{"formula": "AlN(10-10) with one OH on each top Al and one H on each top N", "case": "recoil ejection of Al(OH) from the surface, kick along the outward normal to the group Al(OH) as a whole, which has 3 Al-N bonds to the surface and whose Al lies 2.16 Å below the highest atom, 0.93 nm² cell at 0 K, one trajectory after a recoil of 15.55 eV", "xc": "r2SCAN molecular dynamics", "maximum atomic displacement in the slab as the Al(OH) clears the surface [Å]": 1.03}